Calculated properties

Within r2SCAN+D3, BiIBrCl [#62] is found to have an effective electron mass m<sub>n</sub>* in the direction of lowest mass of 0.25 m₀, a m*<sub>e</sub> along the heaviest axis of 4.71 m₀, a conduction-band density of states effective mass of 2.27 m₀, an energy separation to the next conduction band at the CBM of 0.01 eV, a smallest splitting between the lowest and next conduction bands near the conduction band minimum of 0.00 eV and a smallest principal effective mass of holes of 1.18 m₀.
Within r2SCAN, Hf2N2S [P-3m1] is found to have an effective electron mass m<sub>n</sub>* in the direction of lowest mass of 0.37 m₀, a m*<sub>e</sub> along the heaviest axis of 0.79 m₀, a conduction-band density of states effective mass of 0.74 m₀, an energy separation to the next conduction band at the CBM of 2.19 eV, a smallest splitting between the lowest and next conduction bands near the conduction band minimum of 2.06 eV and a smallest principal effective mass of holes of 0.35 m₀.
AsTeI [P3m1] was studied in r2SCAN+rVV10, where its effective electron mass m<sub>n</sub>* in the direction of lowest mass equals 0.47 m₀, its m*<sub>e</sub> along the heaviest axis equals 0.75 m₀, its conduction-band density of states effective mass equals 1.12 m₀, its energy separation to the next conduction band at the CBM equals 0.37 eV, its smallest splitting between the lowest and next conduction bands near the conduction band minimum equals 0.31 eV and its smallest principal effective mass of holes equals 0.50 m₀.
Within r2SCAN, Ga<sub>2</sub>GeTe [#115] is found to have an effective electron mass m<sub>n</sub>* in the direction of lowest mass of 0.22 m₀, a m*<sub>e</sub> along the heaviest axis of 0.27 m₀, a conduction-band density of states effective mass of 0.57 m₀, an energy separation to the next conduction band at the CBM of 0.68 eV, a smallest splitting between the lowest and next conduction bands near the conduction band minimum of 0.63 eV and a smallest principal effective mass of holes of 0.33 m₀.
half-Heusler ScRhTe was studied in r2SCAN, where its effective electron mass m<sub>n</sub>* in the direction of lowest mass equals 0.57 m₀, its m*<sub>e</sub> along the heaviest axis equals 0.57 m₀, its conduction-band density of states effective mass equals 1.64 m₀, its energy separation to the next conduction band at the CBM equals 0.53 eV, its smallest splitting between the lowest and next conduction bands near the conduction band minimum equals 0.53 eV and its smallest principal effective mass of holes equals 0.31 m₀.
Within PBE, Li<sub>2</sub>Ba<sub>3</sub>CuAs<sub>3</sub> [#187] is found to have an effective electron mass m<sub>n</sub>* in the direction of lowest mass of 0.13 m₀, a m*<sub>e</sub> along the heaviest axis of 0.15 m₀, a conduction-band density of states effective mass of 0.11 m₀, an energy separation to the next conduction band at the CBM of 0.40 eV, a smallest splitting between the lowest and next conduction bands near the conduction band minimum of 0.32 eV and a smallest principal effective mass of holes of 0.28 m₀.
Within r2SCAN, LaCd<sub>2</sub>SbO<sub>6</sub> [#148] is found to have an effective electron mass m<sub>n</sub>* in the direction of lowest mass of 0.36 m₀, a m*<sub>e</sub> along the heaviest axis of 0.44 m₀, a conduction-band density of states effective mass of 0.38 m₀, an energy separation to the next conduction band at the CBM of 2.48 eV, a smallest splitting between the lowest and next conduction bands near the conduction band minimum of 2.40 eV and an energy separation between the CBM and the opposite-spin conduction band edge of 0.00 eV.
Within a calculation of effective masses (r2SCAN on HSE06's structure, without spin-orbit coupling), Cu<sub>3</sub>TaTe<sub>4</sub> (copper tantalum telluride) [#215] is found to have an effective electron mass m<sub>n</sub>* in the direction of lowest mass of 1.06 m₀, a m*<sub>e</sub> along the heaviest axis of 1.06 m₀, a conduction-band density of states effective mass of 2.41 m₀, an energy separation to the next conduction band at the CBM of 0.53 eV, a smallest splitting between the lowest and next conduction bands near the conduction band minimum of 0.38 eV and an average hole effective mass of 0.62 m₀.
Within r2SCAN, TlBiS<sub>2</sub> (thallium bismuth disulfide) [#160] is found to have an effective electron mass m<sub>n</sub>* in the direction of lowest mass of 0.20 m₀, a m*<sub>e</sub> along the heaviest axis of 0.25 m₀, a conduction-band density of states effective mass of 0.20 m₀, an energy separation to the next conduction band at the CBM of 1.61 eV, a smallest splitting between the lowest and next conduction bands near the conduction band minimum of 1.52 eV and a smallest principal effective mass of holes of 0.26 m₀.
RbPb<sub>4</sub>CuTe<sub>5</sub> [#82] was studied in r2SCAN, where its effective electron mass m<sub>n</sub>* in the direction of lowest mass equals 0.16 m₀, its m*<sub>e</sub> along the heaviest axis equals 0.75 m₀, its conduction-band density of states effective mass equals 1.17 m₀, its energy separation to the next conduction band at the CBM equals 0.29 eV, its smallest splitting between the lowest and next conduction bands near the conduction band minimum equals 0.13 eV and its smallest principal effective mass of holes equals 1.87 m₀.
Measurements on GaSe (phase not stated) find an electron mass of 1.6 m_e (along c) and a hole mass of 0.5 m_e (density-of-states, approximate value, p-type, Hall constant). gamma-gallium monoselenide was studied in r2SCAN, where its effective electron mass m<sub>n</sub>* in the direction of lowest mass equals 0.15 m₀, its m*<sub>e</sub> along the heaviest axis equals 0.22 m₀, its conduction-band density of states effective mass equals 0.16 m₀, its energy separation to the next conduction band at the CBM equals 1.23 eV, its smallest splitting between the lowest and next conduction bands near the conduction band minimum equals 1.17 eV and its smallest principal effective mass of holes equals 0.20 m₀.
Rb<sub>2</sub>Pb<sub>2</sub>O<sub>3</sub> [#166] was studied in a calculation of effective masses (r2SCAN on HSE06's structure, without spin-orbit coupling), where its effective electron mass m<sub>n</sub>* in the direction of lowest mass equals 0.42 m₀, its m*<sub>e</sub> along the heaviest axis equals 0.61 m₀, its conduction-band density of states effective mass equals 0.81 m₀, its energy separation to the next conduction band at the CBM equals 0.00 eV, its smallest splitting between the lowest and next conduction bands near the conduction band minimum equals 0.00 eV and its average hole effective mass equals 0.38 m₀.
CuHgSI [#33] was studied in r2SCAN, where its effective electron mass m<sub>n</sub>* in the direction of lowest mass equals 0.205 m₀, its m*<sub>e</sub> along the heaviest axis equals 0.315 m₀, its conduction-band density of states effective mass equals 0.244 m₀, its energy separation to the next conduction band at the CBM equals 1.05 eV, its smallest principal effective mass of holes equals 0.854 m₀ and its largest principal effective mass of holes equals 3.16 m₀.
In experiments on InTe (tetragonal, I4/mcm), the electron mass is 0.09 m_e and the hole mass is 0.26 m_e. Within a calculation of effective masses (r2SCAN on LDA's structure, without spin-orbit coupling), InTe [P63/mmc] is found to have an effective electron mass m<sub>n</sub>* in the direction of lowest mass of 0.23 m₀, a m*<sub>e</sub> along the heaviest axis of 0.29 m₀, a conduction-band density of states effective mass of 0.60 m₀, an energy separation to the next conduction band at the CBM of 0.58 eV, a smallest splitting between the lowest and next conduction bands near the conduction band minimum of 0.47 eV and an average hole effective mass of 0.25 m₀.